DFT results

At the rev-vdW-DF2 level, adsorbed (CH3)2NNH2 on Rh(111) with preadsorbed N at 6.0 atoms/nm² (in-plane cell area 1.01 nm²) (remark: the layer has a lower arrangement that the search missed) shows a nearest-neighbour N_ads–Rh_surf distance of 2.12 Å, a longest carbon-nitrogen bond length in the adsorbate of 1.48 Å and a r(N–N) within the adsorbate of 1.47 Å.